r2SCAN ΔSCF on r2SCAN+rVV10 geometries predicts that a C atom (in C2H5Cl2HfO2; bonded to 2 H, O and C; one of 2 alike) of the adsorbed product of the step O-HfCl3* + glycol → O-HfCl2(OCH2CH2OH)* + HCl (earlier: HfCl4 binds at O-H and loses Cl as HCl) on α-cristobalite SiO2(101) slab with single (Q3) silanols at a coverage of 4.9 nm⁻² (areal coverage of 0.61 per square nanometer) (remark: not checked against measurements; the product may have lower forms) has a core-level C 1s binding-energy shift (relative to C bonded to 2 H, O and C in gaseous glycol) of 0.26 eV, an initial-state part of the C 1s shift (relative to C bonded to 2 H, O and C in gaseous glycol) of 1.28 eV and a final-state (screening) part of the C 1s shift (relative to C bonded to 2 H, O and C in gaseous glycol) of -1.02 eV.

r2SCAN ΔSCF gives an interstitial carbon atom in alpha-aluminum(III) oxide (charge +2, atom: C with 3 O at 1.42 to 1.51 Å and 1 Al at 1.98 Å, part of the defect) (remark: such values missed their lab check; metastable, as the same atoms form a lower defect; less sure, as charge may have moved towards the hole) a C 1s core-level shift with respect to C_Al in the +1 charge state of -2.60 eV and a final-state screening term in ΔE_B(C 1s) relative to C_Al(q = +1) of 0.12 eV.